Calculations on Np4As2Te in I-42d, No. 122 with PBE yield a magnetic moment per atom of 2.71 μ_B/atom.
With r2SCAN, we obtain for Y2Mg5Ga2 in Amm2 a magnetic moment per atom of 0.00 μ_B/atom.